{"compound": "Sr4Ba2N3H3", "space_group": "Cm, No. 8", "method": "DD-r2SCANH with spin-orbit coupling", "bandgap difference (lowest direct − fundamental, DD-r2SCANH) [eV]": 0.08}
{"compound": "Sc2Ge2O7", "space_group": "Fd-3m, No. 227", "method": "DD-r2SCANH with spin-orbit coupling", "bandgap difference (lowest direct − fundamental, DD-r2SCANH) [eV]": 0.11}